Computed values

| Formula | Symmetry | Functional | Remark | Theoretical band-gap energy [eV] | expt. |
|---|---|---|---|---|---|
| KHg2F8 | #2 | HSE06 | - | 0.00 | - |
| Ba2Nb2O7 | #12 | GW (G0W0@r2SCAN) | - | 6.40 | - |
| Ba7Sb4O | #12 | HSE06 | - | 1.54 | - |
| ordered Cs0.5K1.5AgSb | #6 | HSE06 | - | 1.59 | - |
| Cr2S3 (chromium(III) sulfide) | #147 | HSE06 | - | 1.38 | Cr2S3 (phase not stated): band gap = 0.9 eV (n-type) |
| CH3LiO3 (lithium formate monohydrate) | #33 | HSE06 | - | 7.22 | - |
| Sn2Mo15S19 | P63/m | r²SCAN | - | 0.00 | - |
| alpha-Tl2TeO3 | Pban | HSE06 | - | 2.48 | - |
| C3H5N5 | #14 | HSE06 | - | 4.93 | - |
| Cs2Ag2ZrTe4 | #21 | HSE06 | - | 1.98 | - |
| C26H24CuF2N4O8 | #2 | HSE06 | - | 3.88 | - |
| K2MgNp2S6 | #12 | HSE06 | - | 2.60 | - |
| VSe2 (vanadium diselenide) | #166 | HSE06 | - | 0.00 | - |
| LaZn3 | #59 | r²SCAN | - | 0.00 | - |
| TlPaI6 | #12 | HSE06 | - | 2.38 | - |
| Na2Zn2(C2O4)3·2H2O | #14 | HSE06 | - | 5.29 | - |
| CaSiO3 (calcium metasilicate) | #12 | HSE06 | - | 6.66 | - |
| GdErH2I4 | #187 | HSE06 | 4f levels left out | 3.65 | - |
| BaPd2Si4 | #139 | r²SCAN | - | 0.00 | - |
| CaLa2NbO6 | #148 | HSE06 | - | 1.76 | - |
| RaNbF6 | #12 | HSE06 | - | 2.28 | - |
| Eu2GeSe4 | #4 | HSE06 | - | 1.59 | - |
| Cs2Mn(CO3)2 | R-3m | HSE06 | - | 5.58 | - |
| LaPtSb | #216 | HSE06 | - | 0.88 | - |
| farringtonite magnesium phosphate | - | HSE06 | - | 7.13 | - |
| Mg2AlSi2 | #2 | HSE06 | - | 0.00 | - |
| BaInP | #156 | HSE06 | - | 0.75 | - |
| Ag4TiTe4 | I-42m | HSE06 | - | 1.55 | - |
| NdAl3Br12 | P3121 | HSE06 | 4f levels left out | 4.64 | - |
| TlPd2S3 | #166 | HSE06 | - | 1.50 | - |
| YPdF6 | #2 | HSE06 | - | 2.81 | - |
| C24H16Cu2FeI4N8 | #2 | HSE06 | - | 3.14 | - |